First-principles data

compound & case & theory & remark & NQCC C_Q for Ga-71 [MHz] \\
\hline
InGaZnO4 (amorphous, low density, 4.75 g/cm³) & Ga atom (bonded to 4 O at 1.80 to 1.85 Å), defect-free, quenched sample 3 & LAK on r2SCAN geometries & such values missed their lab check; a learned potential made the glass & 15.4 \\